{"formula": "InGa5Te3Se3", "sg": "Cm", "case": "-2% uniaxial strain along [010]", "xc": "r2SCAN+D3(BJ)", "strain energy Es [meV atom⁻¹]": 2.625, "uniaxial stress σ (positive in tension) [GPa]": -1.503}
{"formula": "MoYO3", "sg": "Pnma", "case": "uniaxially strained by +2.4% along [001], zero transverse strain", "xc": "GGA-PBEsol", "remark": "not the ground state; doubtful", "strain energy Es [meV atom⁻¹]": 5.988, "uniaxial stress σ (positive in tension) [GPa]": 6.868}
{"formula": "TeSe2", "sg": "C2/m", "case": "+2% uniaxial strain along [001], other dimensions held", "xc": "rVV10", "strain energy Es [meV atom⁻¹]": 2.817, "uniaxial stress σ (positive in tension) [GPa]": 1.544}
{"formula": "MgB2SeS3", "sg": "Cm", "case": "under biaxial strain of +2.25% in the (100) plane", "xc": "PET-OMat-S+D3(BJ) (machine-learned potential)", "strain energy Es [meV atom⁻¹]": 6.107, "average in-plane stress (tensile positive) [GPa]": 2.475}
{"formula": "SnPb2Mg2S5", "sg": "R3m", "case": "uniaxial strain ∥ [0001]: +2.4%", "xc": "r2SCAN+rVV10+SOC", "strain energy Es [meV atom⁻¹]": 3.249, "uniaxial stress σ (positive in tension) [GPa]": 1.991}
{"formula": "CoMo", "sg": "P4/mmm", "case": "under biaxial strain of +1% in the (001) plane", "xc": "PET-OMat-S (machine-learned potential)", "strain energy Es [meV atom⁻¹]": 3.313, "average in-plane stress (tensile positive) [GPa]": 4.034}
{"formula": "Cs2SrF4", "sg": "I4/mmm", "case": "+1% biaxial strain in the (001) plane", "xc": "PBEsol+D3(BJ)", "strain energy Es [meV atom⁻¹]": 1.351, "average in-plane stress (tensile positive) [GPa]": 0.955}
{"formula": "zinc monosulfide (ZnS)", "sg": "P3m1", "case": "applied [0001]–[1-100] shear of +3.6%", "xc": "MACE-MPA-0 (machine-learned potential)", "strain energy Es [meV atom⁻¹]": 2.158, "τ_shear [GPa]": 0.952}
{"formula": "aluminium nitride (AlN)", "sg": "F-43m", "case": "uniaxially strained by +1.5% along [111], zero transverse strain", "xc": "MEAM (force field)", "strain energy Es [meV atom⁻¹]": 2.641, "uniaxial stress σ (positive in tension) [GPa]": 5.369}
{"formula": "tetradymite (Bi2Te2S)", "sg": "R-3m", "case": "-2% uniaxial strain along [11-20]", "xc": "rVV10", "strain energy Es [meV atom⁻¹]": 2.302, "uniaxial stress σ (positive in tension) [GPa]": -1.131}
{"formula": "Mg3ZnSe4", "sg": "Amm2", "case": "-1% biaxial strain in the (010) plane", "xc": "r²SCAN", "strain energy Es [meV atom⁻¹]": 1.321, "average in-plane stress (tensile positive) [GPa]": -0.804}
{"formula": "KLa2NbO6", "sg": "C2/m", "case": "-1% biaxial strain in the (001) plane", "xc": "PET-MAD-S 1.6 (machine-learned potential)", "strain energy Es [meV atom⁻¹]": 1.939, "average in-plane stress (tensile positive) [GPa]": -1.989}
{"formula": "HgCdS2", "sg": "I-42d", "case": "+1.5% equibiaxial strain in (100), other strain components zero", "xc": "r2SCAN-L", "strain energy Es [meV atom⁻¹]": 3.539, "average in-plane stress (tensile positive) [GPa]": 1.660}
{"formula": "AlGaPSb", "sg": "Pmm2", "case": "under biaxial strain of +2% in the (010) plane", "xc": "PET-MAD-S 1.6 (machine-learned potential)", "strain energy Es [meV atom⁻¹]": 7.394, "average in-plane stress (tensile positive) [GPa]": 2.391}
{"formula": "AgCs3Te", "sg": "P63/m", "case": "uniaxial strain ∥ [0001]: -1%", "xc": "SevenNet-0 (machine-learned potential)", "strain energy Es [meV atom⁻¹]": 0.398, "uniaxial stress σ (positive in tension) [GPa]": -0.252}
{"formula": "Mg3BN3", "sg": "P63/mmc", "case": "+1.6% biaxial strain in the (10-10) plane", "xc": "r²SCAN", "strain energy Es [meV atom⁻¹]": 3.799, "average in-plane stress (tensile positive) [GPa]": 3.037}
{"formula": "Zn3CdSe2Te2", "sg": "R3m", "case": "uniaxial strain ∥ [11-20]: +1.5%", "xc": "PET-OMat-S (machine-learned potential)", "strain energy Es [meV atom⁻¹]": 1.013, "uniaxial stress σ (positive in tension) [GPa]": 0.775}
{"formula": "Al2TaC3", "sg": "P-3m1", "case": "+2% biaxial strain in the (10-10) plane", "xc": "MACE-MPA-0 (machine-learned potential)", "strain energy Es [meV atom⁻¹]": 8.983, "average in-plane stress (tensile positive) [GPa]": 6.601}
{"formula": "Sn2Ge2Se3Te", "sg": "Pm", "case": "uniaxial strain ∥ [010]: +4.5%", "xc": "r2SCAN+rVV10", "strain energy Es [meV atom⁻¹]": 7.802, "uniaxial stress σ (positive in tension) [GPa]": 2.039}
{"formula": "gamma-TaNO", "case": "under biaxial strain of -1.6% in the (001) plane", "xc": "CHGNet 0.3.0+D3(BJ) (machine-learned potential)", "strain energy Es [meV atom⁻¹]": 7.635, "average in-plane stress (tensile positive) [GPa]": -5.815}
{"formula": "InBP2", "sg": "R3m", "case": "uniaxially strained by +2.4% along [1-100], zero transverse strain", "xc": "r²SCAN", "strain energy Es [meV atom⁻¹]": 4.039, "uniaxial stress σ (positive in tension) [GPa]": 2.821}
{"formula": "Ga3Sr3Ge2SbO14", "sg": "P321", "case": "under biaxial strain of -1.5% in the (0001) plane", "xc": "GGA-PBEsol", "strain energy Es [meV atom⁻¹]": 3.184, "average in-plane stress (tensile positive) [GPa]": -2.581}
{"formula": "2H delafossite CuYO2", "case": "uniaxial strain ∥ [0001]: +0.8%", "xc": "MS-B86bl", "strain energy Es [meV atom⁻¹]": 0.528, "uniaxial stress σ (positive in tension) [GPa]": 1.732}
{"formula": "CuGa2AsS2", "sg": "I-4m2", "case": "+1% uniaxial strain along [100]", "xc": "PET-MAD-S 1.6+D3(BJ) (machine-learned potential)", "strain energy Es [meV atom⁻¹]": 0.532, "uniaxial stress σ (positive in tension) [GPa]": 0.923}